Calculated properties

Q: What does rev-vdW-DF2 give for MoOCl3 adsorbed on Mo(110) precovered with 10.7 Si per nm² (1.12 nm² cell) (remark: the surface itself rearranges)?
A: The shortest bond from adsorbate Mo to surface Si is 2.37 Å, the shortest bond from adsorbate Mo to surface Mo is 2.87 Å, the shortest bond from adsorbate Cl to surface Si is 2.15 Å, the shortest bond from adsorbate O to surface Si is 1.79 Å, the shortest bond from adsorbate O to surface Mo is 2.17 Å and the longest Mo-Cl bond length within the adsorbate is 2.71 Å.